Calculated properties

With r2SCAN+rVV10, we obtain for Ba$_{6}$In$_{2}$NF [Fm$\bar{3}$m] a number of 2p electrons per nitrogen atom in filled states of 4.8, an E$_{F}$-referenced center of mass of the occupied N 2p partial DOS of -2.02 eV, a number of 2p electrons per fluorine atom in filled states of 5.7 and an E$_{F}$-referenced center of mass of the occupied F 2p partial DOS of -7.09 eV.

With r2SCAN meta-GGA, we obtain for HoPdIn [P$\bar{6}$2m] a number of 5p electrons per indium atom in filled states of 2.3 and an E$_{F}$-referenced center of mass of the occupied In 5p partial DOS of -2.40 eV.

With r2SCAN+U, we obtain for AgMnO$_{2}$ [Cmcm] a number of 4d electrons per silver atom in filled states of 9.7, a normalized first moment of the occupied Ag 4d projected density of states about the VBM of -3.57 eV, a number of 3d electrons per manganese atom in filled states of 4.9, a normalized first moment of the occupied Mn 3d projected density of states about the VBM of -3.83 eV, a number of 2p electrons per oxygen atom in filled states of 5.1 and a normalized first moment of the occupied O 2p projected density of states about the VBM of -3.97 eV.

Calculations on Ti$_{4}$Pt$_{2}$Ga$_{5}$ [P2/m] with r2SCAN meta-GGA yield a number of 4p electrons per gallium atom in filled states of 2.3 and an E$_{F}$-referenced center of mass of the occupied Ga 4p partial DOS of -3.47 eV.

Calculations on CeBiPuO$_{2}$ [I4mm] with r2SCAN meta-GGA yield a number of 2p electrons per oxygen atom in filled states of 4.6 and an E$_{F}$-referenced center of mass of the occupied O 2p partial DOS of -5.00 eV.

With r2SCAN+U, we obtain for Li$_{4}$V$_{2}$(HPO$_{4}$)$_{3}$(PO$_{4}$) [P1] a number of 2p electrons per oxygen atom in filled states of 5.0 and an E$_{F}$-referenced center of mass of the occupied O 2p partial DOS of -5.78 eV.

Calculations on Rb$_{3}$TlNp$_{2}$Se$_{6}$ [C2/m] with r2SCAN+rVV10 yield a number of 5f electrons per neptunium atom in filled states of 3.9, a normalized first moment of the occupied Np 5f projected density of states about the VBM of -1.25 eV, a number of 4p electrons per selenium atom in filled states of 4.7 and a normalized first moment of the occupied Se 4p projected density of states about the VBM of -2.05 eV.

With r2SCAN meta-GGA, we obtain for Ti$_{4}$InC$_{2}$Bi [P$\bar{6}$m2] a number of 3d electrons per titanium atom in filled states of 2.8, an E$_{F}$-referenced center of mass of the occupied Ti 3d partial DOS of -2.48 eV, a number of 5s electrons per indium atom in filled states of 1.2, an E$_{F}$-referenced center of mass of the occupied In 5s partial DOS of -5.45 eV, a number of 5p electrons per indium atom in filled states of 2.3 and an E$_{F}$-referenced center of mass of the occupied In 5p partial DOS of -2.75 eV.